First-principles data

formula	space group	case	method	remark	result
SrAuAg	P-6m2, no. 187	-	PET-OMat-S (machine-learned potential)	-	lowest zone-center optical phonon frequency (negative if imaginary) 57.93 cm^-1
AlRh2Ni	P4/mmm, no. 123	-	optB88-vdW	-	density of states N(E) averaged over approximately EF ± 0.4 eV 0.984 states/eV per atom
SrScAg2	P4/mmm	-	MS-B86bl	-	⟨vF⟩ 4.115 10⁵ m/s
Mn3Si	P63/mmc	on the lattice of Mn3Ge	hybrid DFT (HSE06)	doubtful	lowest zone-center optical phonon frequency (negative if imaginary) 81.15 cm^-1
In2Ga2Te3Se3	Cm, no. 8	-	r²SCAN+rVV10	doubtful: it includes the strain energy of another functional's geometry	formation energy referenced to the Cmc21 phases of InGaSe3 and InGaTe3 28.48 meV atom⁻¹
Ba9TeSe2	C2/m	-	PET-OMAD-S (machine-learned potential)	-	volume per atom 52.0 Å³ per atom
BaLaAuGa	F-43m	-	DFT (r2SCAN)	-	volume per atom 29.6 Å³ per atom
Be2SSe	P-4m2	+2% biaxial strain in the (100) plane, other dimensions held	DFT (r2SCAN)	-	average nearest-neighbor distance ⟨dNN⟩ 2.179 Å; d_min(Se–first shell) 2.233 Å; distance from selenium to the furthest atom in its first coordination sphere 2.252 Å